Li_Na in rhombohedral NaAlPb₂O₆ (R3) (1 out of 4) was studied in AM05 (remark: doubtful: it includes the strain energy of another functional's geometry), where its substitutional energy equals -0.6 eV. Within LDA, In_Sn in monoclinic SnGe₅ (Cm) (1 out of 6) (remark: doubtful: it includes the strain energy of another functional's geometry) is found to have a substitutional energy of 0.3 eV. Within MS2, Se_Te (next to 4 Cd) in tetragonal BeCd₄Te₅ (I-4) (1 out of 20) (remark: doubtful: it includes the strain energy of another functional's geometry) is found to have a substitutional energy of -0.4 eV. Mn_Sb in rhombohedral Y₈Sb₃Te₄S (R-3m) (1 out of 6) was studied in r²SCAN (remark: doubtful), where its substitutional energy equals 4.5 eV.